First-principles data

1. PbCu16Be7Ge7SiSe32 [P-42m, No. 111]: HSE06 crystallographic density D_x 5.37 g cm⁻³, formation energy ΔE_cp relative to the most competing phases 41 meV per atom
2. BEL [C2/c, No. 15], (101) surface: r²SCAN specific surface energy 1.3 J m⁻²
3. Mn4Al3Sn [P4/nmm, No. 129]: r²SCAN largest atom-resolved magnetic moment 3.16 μB, magnetic polarization J 0.00 T, magnitude of the spin polarisation P at the Fermi energy 0.00 %
4. CsHf10RhZn3Bi4 [P4mm, No. 99]: r²SCAN+rVV10 enthalpy of formation -0.3 eV/atom
5. HgAsO3I [P-1, No. 2]: r²SCAN+rVV10 enthalpy of formation -1.0 eV/atom
6. CaYZnSbO6 [Pc], interstitial H: the study of a defect in DD-RSH-CAM (with r²SCAN+rVV10's lattice and size correction) ΔE_form(H_i, q = +1, E_F = E_VBM) from DD-RSH-CAM with a H2(g) reservoir -2.94 eV
7. PtIn [P63/mmc, No. 194], (10-10) surface: the study of adsorption in HSE06+D4 (starting from r²SCAN's structures) energy of adsorption of hydrogen from D4-corrected HSE06 -0.49 eV, energy of adsorption of sulfur from D4-corrected HSE06 -0.18 eV, E_ads(H) − E_ads(S) (HSE06+D4) -0.31 eV
8. TiNi15Si4 [P4/mmm, No. 123], (112) surface, without spin polarization: r²SCAN specific surface energy 2.5 J m⁻²